Computed values

* electron-attachment-induced fragmentation of vapor-phase MoI$_{5}$ into MoI$_{4}$⁻ and neutral I: B2GP-PLYP-D3(BJ)//ωB97X-D3(BJ) (remark: not checked against measurements) thermodynamic threshold (T = 0 K) -1.55 eV
* low-density a-InGaZnO$_{4}$ (ρ = 5.53 g/cm³), O atom (bonded to 1 Ga and 2 Zn; 3.81 Å from the defect) at an O vacancy (charge 0; the missing O was bonded to 1 In, 2 Ga and 1 Zn; nearest metals Zn at 1.5 Å, Ga at 1.7 Å, Ga at 2.3 Å, In at 2.4 Å and Ga at 3.7 Å): DFT-r2SCAN (remark: not checked against measurements; a learned potential made the glass; with the core hole its sign may differ) initial-state oxygen 1s core-electron binding energy minus its mean value in the film without defects -0.58 eV, initial-state O 1s core-level binding energy shift relative to the same atom in the defect-free structure 0.01 eV
* OH-terminated amorphous Al$_{2}$O$_{3}$ (7.2 OH nm⁻²), reaction C6H15OSi* + H* → C6H16OSi at a full inhibitor layer of butyl(dimethylamino)dimethylsilane (bound by SiMe2(nBu)(NMe2) + H* → SiC6H15* + C2H7N; 2.7 per nm²), slab cell with a surface area of 1.11 nm²: rev-vdW-DF2//r²SCAN+rVV10 (remark: r2SCAN+rVV10 missed its lab check on layers' densities and losses; one patch of a glass that a learned potential made; the slab has a lower form) activation energy 0.36 eV, reaction energy with products adsorbed 0.22 eV, reaction energy to the separated products 1.29 eV, energy required to desorb the gaseous product 1.08 eV
* cubic boron nitride, P$_{\mathrm{i}}$ defect, using elemental reference phases for the atomic chemical potentials: r²SCAN with HSE06 band edges (remark: a lower state may be missing; the guest may have taken a host atom's site; not checked against measurements) defect formation energy E^f for a mid-gap Fermi level 14.74 eV, defect charge state q (E$_{F}$ at midgap) 1 e
* amorphous In-Ga oxide (In:Ga = 1:1), O atom (bonded to 1 In and 2 Ga; 3.71 Å from the defect) at an O vacancy holding one H (charge +1; as H on metal; the missing O was bonded to 1 In and 3 Ga; nearest metals Ga at 1.8 Å, In at 2.0 Å, Ga at 2.5 Å, Ga at 2.7 Å and Ga at 3.0 Å): HSE06 on r²SCAN geometries (remark: such values missed their lab check; a learned potential made the glass) ¹⁷O QCC (C_Q) 4.21 MHz
* Si(100)-(2×1) with one OH and one H on each dimer, all OH on the same side of the dimer row, etch step (*Si)2(*SiH)Si(OH) + HBr(g) → (*Si)(*SiH)SiBr(OH) + *SiH (HBr breaking the Si-Si back bond), A = 1.18 nm² per surface cell: RPBE//r²SCAN+rVV10 (remark: not checked against measurements) adsorption energy of the reactant in the initial state, negative when bound -0.09 eV, energy of the product relative to the separated reactants 0.08 eV
* clean (110) surface of tungsten, (cyclopentadienyl)tris(dimethylamido)hafnium adsorbed on a full inhibitor layer of thiophene (bound by thiophene → C4H4S*; 2.7 per nm²), less one molecule per cell,, slab cell with a surface area of 1.48 nm²: transition-state theory on r²SCAN+rVV10 (remark: not checked against measurements; with estimated vibrations) Arrhenius E$_{a}$ for molecular desorption at 250 °C 0.98 eV, log10(A$_{des}$ / s⁻¹) for molecular desorption at 250 °C 19.1, 150 °C rate constant for desorption as the intact molecule, as log10(k/s⁻¹) 7.4, 250 °C rate constant for desorption as the intact molecule, as log10(k/s⁻¹) 9.7, 350 °C rate constant for desorption as the intact molecule, as log10(k/s⁻¹) 11.2
* electron-impact dissociative attachment of MoO$_{2}$ClI gas forming MoO$_{2}$I and Cl⁻: PBE0-D3(BJ)//ωB97X-D3(BJ) (remark: not checked against measurements) thermodynamic threshold (T = 0 K) 0.70 eV
* platinum silicide (Pnma), isolated 0.72 nm thick (010) slab, 4-monolayer film, J ∥ [001], 300 K: PBEsol on rescaled r²SCAN geometries (remark: not checked against measurements) ballistic electrical conductance per unit transverse length 3.74 G₀/nm, area-normalized ballistic conductance 0.403 ×10¹⁵ S/m², area-normalized ballistic conductance relative to bulk 1.01, fraction of bulk conductivity at the same constant scattering time 0.546
* clean (0001) surface of ruthenium, reaction C2H3O2* + H2 → AcOH + H* at a full inhibitor layer of acetic acid (bound by AcOH → C2H3O2* + ½ H2; 7.6 per nm²), 10 Pa gas pressure, 1.57 nm² cell: transition-state theory on rev-vdW-DF2//r²SCAN+rVV10 (remark: r2SCAN+rVV10 missed its lab check on layers' densities and losses) log k$_{b}$ (base 10, backward reaction, s⁻¹) at 250 °C 8.9, lg of the reactive collision probability at the surface at 250 °C -16.6
* a-Si$_{3}$N$_{4}$ slab terminated by NH$_{2}$ (4.3 nm⁻²) and NH (4.3 nm⁻²), reaction N-H* + MoO2Cl2 → N-MoO2Cl* + HCl at a full inhibitor layer of CF3C2H4SH (bound by CF3C2H4SH + NH2* → C3H4SF3* + NH3; 3.4 per nm²), 10 Pa gas pressure, 1.16 nm² cell: transition-state theory on ωB97M-V//r²SCAN+rVV10 (remark: not checked against measurements; an unconfirmed saddle; its edge-sharing tetrahedra may be unusually reactive; one patch of a glass that a learned potential made; the separated products may be too high; the slab has a lower form; with estimated vibrations) log10 of the net rate per site in s⁻¹ at 250 °C, for this reaction in the absence of competing ones -10.7, log10 of the net rate per site in s⁻¹ at 400 °C, for this reaction in the absence of competing ones -8.3, log10 of the net rate per site in s⁻¹ at 550 °C, for this reaction in the absence of competing ones -6.8
* YAl$_{2}$ (Fd-3m), Al$_{\mathrm{Y}}$ defect: DFT-r2SCAN Ω$_{rel}$ (supercell size: 192 sites) -7.7 Å3, minimum interatomic distance between the defect atom and Y 3.25 Å, Bader charge of the Al defect atom -0.10 e
* 3C-silicon carbide (F-43m), P$_{\mathrm{Si}}$–O$_{\mathrm{C}}$, lowest-energy structure taken separately for each charge: DD-r²SCAN (remark: the pair may not be bound; not checked against measurements) charge-state +2 relaxation volume, Fermi level pinned to the valence band edge -0.6 Å3, relaxation volume for q = +2, E$_{F}$ at the CBM -1.2 Å3, dE_f/dε_∥ ((001) biaxial strain, tension positive, charge state +2, E$_{F}$ = E$_{VBM}$) 11 meV/%, strain sensitivity of the defect formation energy under [110] uniaxial tensile stress, signed minimum over orientations (q = +2, Fermi level at VBM) -63 meV/%, max ∂E$_{form}$/∂ε for [110] uniaxial stress, tension positive, maximum taken over orientations, charge state q = +2, ε$_{F}$ = VBM 74 meV/%
* oxygen vacancy (V_O) in the vicinity of the Al$_{2}$O$_{3}$/GaN(0001) interface, 1.1 Å into amorphous Al$_{2}$O$_{3}$ from interface 2 (N face, (000-1), of GaN), site bonded to 3 Al: DFT-r2SCAN (remark: one site in one model; the defect moves or rebonds away from this site; not converged with the cell's size; the same calculation in HSE06 missed its lab check) effective correlation energy U_eff at charge state -1 0.35 eV
* ligand redistribution GeCl$_{4}$(g) + SiH(CH$_{3}$)$_{3}$(g) → GeHCl$_{3}$(g) + SiCl(CH$_{3}$)$_{3}$(g): ωB97X-D3(BJ) reacting Ge-Cl bond length in reactant 1 2.11 Å, BO_Mayer(Ge–Cl) of the reacting bond in reactant 1 1.12, Hirshfeld atomic charge on germanium in reactant 1 0.42 e, Si–H interatomic distance for the bond undergoing reaction in the second reactant 1.49 Å, MBO(Si–H) for the reacting bond in the second reactant 0.94, Hirshfeld partial charge on the Si atom of the second reactant 0.36 e
* gas-phase ion-pair formation e⁻ + SiF2(OiPr) → SiF2⁻ + OiPr⁺ (rearranged) + e⁻: PBE0-D3(BJ)//ωB97X-D3(BJ) (remark: not checked against measurements) thermodynamic threshold (T = 0 K) 8.13 eV